Task: estimate the HSE06+BSE result for Cs₃TlF₄ (R3m).
Answer: binding energy of the lowest direct exciton 1.485 eV, energy of the lowest bright exciton 4.357 eV and refractive index at 589 nm with excitons 1.778

Q: What does HSE06+BSE give for Cs₂PbZnF₆ (Fm3̄m) (in the Rb₂PbZnF₆ lattice)?
A: The binding energy of the lowest direct exciton is 1.056 eV, the energy of the lowest bright exciton is 5.562 eV and the refractive index at 589 nm with excitons is 1.778.

Task: estimate the G0W0+BSE result for LaSeO₃F (P1̄) (remark: doubtful).
Answer: binding energy of the lowest direct exciton 1.647 eV, energy of the lowest bright exciton 5.479 eV and refractive index at 589 nm with excitons 1.718

Task: estimate the HSE06+BSE result for NbAsO₅ (P4/n).
Answer: binding energy of the lowest direct exciton 1.219 eV and refractive index at 589 nm with excitons 2.069

Task: estimate the HSE06+BSE result for Sr2ZrMnO6 (Fm-3m) (remark: not the ground state).
Answer: binding energy of the lowest direct exciton 1.079 eV

Task: estimate the G0W0+BSE result for perovskite KZnF3 (Pm-3m) (+3% biaxial strain in the (001) plane).
Answer: binding energy of the lowest direct exciton 1.141 eV, energy of the lowest bright exciton 8.227 eV and refractive index at 589 nm with excitons 1.505
Measurements on unstrained KZnF3 (Pm-3m) find a refractive index of 1.53 (at 589 nm).

Q: What does HSE06+BSE give for Na₃H₂At (I4/mmm)?
A: The binding energy of the lowest direct exciton is 0.637 eV, the energy of the lowest bright exciton is 3.871 eV and the refractive index at 589 nm with excitons is 2.250.

Task: estimate the HSE06+BSE result for Na3GaP2O8 (C2/m) (on the lattice of Na3InP2O8).
Answer: binding energy of the lowest direct exciton 1.010 eV and refractive index at 589 nm with excitons 1.706

Q: What does HSE06+BSE give for SiO₂ (C222₁) ([001] axis strained by +4.5%, remaining dimensions unchanged) (remark: doubtful: the cell's symmetry or starting geometry may have kept it from a lower structure)?
A: The binding energy of the lowest direct exciton is 1.380 eV and the refractive index at 589 nm with excitons is 1.540.
In the lab, unstrained SiO2 (amorphous) shows a refractive index of 1.46 (glass). In the lab, unstrained SiO2 (α-quartz, P3121) shows an exciton binding energy of 0.6 eV (single crystal, approximate, absorption edge minus first exciton peak).

Task: estimate the HSE06+BSE result for ilmenite-type LiNbO3 (R-3).
Answer: binding energy of the lowest direct exciton 0.996 eV, energy of the lowest bright exciton 4.532 eV and refractive index at 589 nm with excitons 2.215
As measured, LiNbO3 (R3c) has a refractive index of 2.2 (at 1550 nm).

Q: What does HSE06+BSE give for wolframite-type InVO4 (P2/c)?
A: The binding energy of the lowest direct exciton is 0.431 eV and the energy of the lowest bright exciton is 2.597 eV.

Q: What does HSE06+BSE give for Ca₂ZrTiO₆ (C2/m)?
A: The binding energy of the lowest direct exciton is 0.625 eV and the refractive index at 589 nm with excitons is 2.282.

Task: estimate the HSE06+BSE result for AuC₄N₃ (Ima2).
Answer: binding energy of the lowest direct exciton 1.464 eV and energy of the lowest bright exciton 3.333 eV

Task: estimate the HSE06+BSE result for MgS₂ (Pa3̄).
Answer: binding energy of the lowest direct exciton 0.615 eV, energy of the lowest bright exciton 3.188 eV and refractive index at 589 nm with excitons 2.439

Task: estimate the HSE06+BSE result for SrO₂ (Cmcm).
Answer: binding energy of the lowest direct exciton 2.724 eV

Q: What does HSE06+BSE give for Li₂LaAlO₄ (I4̄2m) (+0.8% (110) biaxial strain) (remark: doubtful)?
A: The binding energy of the lowest direct exciton is 0.977 eV, the energy of the lowest bright exciton is 5.865 eV and the refractive index at 589 nm with excitons is 1.964.

Task: estimate the HSE06+BSE result for alpha-AlF₃.
Answer: binding energy of the lowest direct exciton 1.862 eV, energy of the lowest bright exciton 9.164 eV and refractive index at 589 nm with excitons 1.384
When it is measured, the refractive index is 1.38 (average index).

Q: What does HSE06+BSE give for NaH2N (P-421m) (-1% biaxial strain in the (001) plane)?
A: The binding energy of the lowest direct exciton is 0.875 eV, the energy of the lowest bright exciton is 3.210 eV and the refractive index at 589 nm with excitons is 1.848.

Q: What does HSE06+BSE give for ordered Hf₀.₅Zr₀.₅O₂ (I4̄m2) (-0.75% (001) biaxial strain)?
A: The binding energy of the lowest direct exciton is 0.601 eV, the energy of the lowest bright exciton is 5.421 eV and the refractive index at 589 nm with excitons is 2.111.

Task: estimate the HSE06+BSE result for Rb₂TeO₃ (P321) (-0.75% (0001) biaxial strain).
Answer: binding energy of the lowest direct exciton 1.800 eV, energy of the lowest bright exciton 3.428 eV and refractive index at 589 nm with excitons 1.829

Task: estimate the HSE06+BSE result for Ba₂ZnF₆ (P3̄m1) ([0001] axis strained by +1.5%, remaining dimensions unchanged).
Answer: binding energy of the lowest direct exciton 1.704 eV and refractive index at 589 nm with excitons 1.652

Task: estimate the HSE06+BSE result for Y₆WO₁₂ (R3̄) ([0001] axis strained by +2.4%, remaining dimensions unchanged).
Answer: binding energy of the lowest direct exciton 1.196 eV, energy of the lowest bright exciton 4.110 eV and refractive index at 589 nm with excitons 2.150

Q: What does G0W0+BSE give for Sn₂HfSiO₆ (R3) (-2% (0001) biaxial strain) (remark: doubtful: the k-points may have missed a band edge, or a crossing of bands)?
A: The binding energy of the lowest direct exciton is 0.500 eV.

Q: What does HSE06+BSE give for wurtzite BeO (pressurized to 2 GPa)?
A: The binding energy of the lowest direct exciton is 0.667 eV, the energy of the lowest bright exciton is 8.957 eV and the refractive index at 589 nm with excitons is 1.791.
Measurements on BeO (bromellite (wurtzite type), P63mc) at ambient pressure find a refractive index of 1.719 (at 589 nm). Measurements on BeO (wurtzite, P63mc) at ambient pressure find an exciton binding energy of 175 meV.